DFT results

crystal  space group  theory  lowest optical phonon at the zone centre (negative if imaginary) [cm⁻¹]
α-LiFeO2-type lithium indium oxide  -  PBEsol  128.4
cubic ScTiW₄  F4̄3m, no. 216  BEEF-vdW  118.6